Simulation summary

Y2B5 [P21/c], neutral Y vacancy, site 4e at 0.23 0.19 0.13, Y-rich by DFT-r2SCAN -> formation energy without structural relaxation 4.74 eV
Ba2YAg5S6 [C2/m, monoclinic], neutral vacancy on the Y sublattice, Y-rich limit by DFT-r2SCAN -> formation energy without structural relaxation 9.29 eV